{"formula": "CuCoAs2P2", "sg": "P-1", "case": "SL with (m, n) = (2, 2)", "xc": "MACE-MPA-0 (machine-learned potential)", "bulk modulus [GPa]": 102}
{"formula": "GaInSeTe", "case": "nanosheet", "xc": "r2SCAN+rVV10", "remark": "doubtful", "electron affinity [eV]": 3.52}
{"formula": "MoS2", "case": "nanosheet, parallel-stacked bilayer, S on top of S", "xc": "PBE+D3(BJ)", "electron affinity [eV]": 4.16}
{"formula": "Ag3Au3Sn2", "sg": "P-6m2", "xc": "r2SCAN", "formation energy [eV/atom]": -0.01}
{"formula": "GaAlNP", "sg": "Pm", "case": "SL with (m, n) = (1, 1)", "xc": "MACE-MPA-0 (machine-learned potential)", "formation energy [eV/atom]": -0.51}
{"formula": "MgCdSSe", "sg": "P3m1", "xc": "MACE-MPA-0 (machine-learned potential)", "volume [Å³/atom]": 26.7}
{"formula": "TiSe", "sg": "Pnma", "xc": "LAK", "remark": "doubtful: the average over energy may be far from the value at the Fermi level itself, and can even change the other way", "density of states within about 0.4 eV of the Fermi level [states/eV per atom]": 0.520}
{"formula": "NiIrRu2", "sg": "I4/mmm", "xc": "r2SCAN", "density of states within about 0.4 eV of the Fermi level [states/eV per atom]": 1.293}
{"formula": "AlMgAg4Sc2", "sg": "P4/nmm", "case": "SL with (m, n) = (2, 2)", "xc": "PET-OMAD-S (machine-learned potential)", "formation energy [eV/atom]": -0.33}
{"formula": "wurtzite GaSb", "sg": "P63mc", "expt.": "GaSb (zincblende, F-43m): density = 5.614 g/cm³", "xc": "r2SCAN", "lattice constant a [Å]": 4.321, "lattice constant c [Å]": 7.129, "density [g/cm³]": 5.516, "mean distance to the nearest neighbour [Å]": 2.652, "mean distance from Ga to its 4 nearest neighbours [Å]": 2.655}
{"formula": "MgI2", "case": "nanosheet, parallel-stacked bilayer, I on top of Mg", "xc": "PBE+D3(BJ)", "binding energy of the two layers [J/m²]": 0.206}
{"formula": "ordered AlAs0.5P0.5", "sg": "P3m1", "case": "SL with (m, n) = (4, 4)", "xc": "r2SCAN", "mean electron effective mass [m_e]": 0.37}